First-principles data

LiBeBO3 (P-1), at 600 K by r2SCAN meta-GGA → phonon frequency below which 50% of the heat is carried 106 cm⁻¹, phonon frequency below which 90% of the heat is carried 337 cm⁻¹
Ho₂Te₄O₁₁ (C2/c, monoclinic), absolute temperature 300 K by r2SCAN meta-GGA → phonon frequency below which 50% of the heat is carried 41 cm⁻¹, phonon frequency below which 90% of the heat is carried 138 cm⁻¹